Simulation summary

- Cu2Ag2Zn3 (C2/m): r²SCAN average Bader charge of Cu -0.07 e, average Bader charge of Ag -0.27 e, average Bader charge of Zn 0.23 e
- Mn2PdTe4 (Fd-3m): r2SCAN+rVV10 average Bader charge of Mn 0.87 e, average Bader charge of Pd -0.19 e, average Bader charge of Te -0.39 e
- Cs2PbCl4 (I4/mmm): r2SCAN+rVV10 average Bader charge of Cs 0.89 e, average Bader charge of Pb 1.30 e, average Bader charge of Cl -0.77 e
- La4AuSn8 (Pmm2): r²SCAN average Bader charge of La 1.44 e, average Bader charge of Au -1.21 e, average Bader charge of Sn -0.57 e
- CrPd5Sb (P4/mmm): r²SCAN average Bader charge of Cr 0.99 e, average Bader charge of Pd -0.33 e, average Bader charge of Sb 0.66 e
- antiperovskite Y3TlC (Pm-3m): r²SCAN average Bader charge of Y 1.62 e, average Bader charge of Tl -2.46 e, average Bader charge of C -2.41 e
- SrRu2Ge2 (Fddd): r²SCAN average Bader charge of Sr 1.45 e, average Bader charge of Ru -0.64 e, average Bader charge of Ge -0.08 e
- AuMo6Te6 (C2): r2SCAN+rVV10 average Bader charge of Au -0.28 e, average Bader charge of Mo 0.47 e, average Bader charge of Te -0.43 e